Computed values

tetragonal Sr<sub>3</sub>In<sub>2</sub>O<sub>6</sub> (I4/mmm) by AM05 (remark: doubtful: it includes the strain energy of another functional's geometry) → ΔE<sub>f</sub> -2.16 eV/atom
monoclinic MnFe<sub>4</sub>Pt<sub>3</sub> (Pm) by PBEsol → a-axis lattice constant 2.653 Å, unit-cell parameter b 8.472 Å, unit-cell parameter c 4.492 Å, mass per unit volume 14.20 g/cm3, mean nearest-neighbor separation 2.504 Å, conventional unit cell angle β 90.19 deg